Calculations on AlIn$_{6}$Sr (Fm$\bar{3}$m, #225) (wavelength: 532, thickness: 10) with GGA-PBEsol yield a minimum plasma energy over polarizations of 6.96 eV, a reflectivity at 532 nm of 87 %, a LSPR quality factor −ε′/ε″ (λ = 532 nm) of 2.49, a CIELAB lightness of 95, an a* of 0.00 and a CIELAB b* of 1.